formula & space group & system & functional & computed band gap [eV] & measured \\
\hline
CdAlSbTe & Pmm2 & - & HSE06+D3 & 1.02 & - \\
hexagonal Mg2Mo3O8 & P6_3mc & - & DFT-HSE06 & 3.04 & - \\
triclinic Li16PdS32Tl15Zn16 & P1 & - & r2SCANh & 1.87 & - \\
SrGa2O4 & P21/c & - & DFT-HSE06 & 4.93 & SrGa2O4 (phase not stated): optical gap 4.7 eV (optical absorption) \\
LiTl3Mo2O8 & P63mc & - & DFT-HSE06 & 4.98 & - \\
monoclinic Cu15O16Sr8Tl & C2 & spin-paired calculation & DFT-HSE06 & 2.48 & - \\
monoclinic O6ReSb & P2_1/m & - & DFT-HSE06 & 2.95 & - \\
kesterite-type Cu2GeTe4Zn & - & - & DFT-HSE06 & 0.54 & - \\
tetragonal Ca2O4Ti & I4/mmm & - & DFT-HSE06 & 3.44 & - \\
rhombohedral MoO6Sr4 & R-3c & - & DFT-HSE06 & 1.79 & - \\
tetragonal Ce2InO2 & I4/mmm & - & DFT-HSE06 & 0.13 & - \\
rhombohedral Mg2O6WZn & R3 & - & evGW0 & 5.60 & - \\